{"formula": "GaP (F-43m) with Mg on 6.25% of the Ga sites (1.5×10²¹ cm⁻³)", "case": "periodic array of neutral dopants, at the undoped r2SCAN lattice, site symmetry -43m", "xc": "r2SCAN", "remark": "not checked against measurements", "⟨dNN⟩ around Mg [Å]": 2.461, "Mg off-centering distance [Å]": 0.00, "avg. NN bond length of the replaced host atom (undoped) [Å]": 2.361}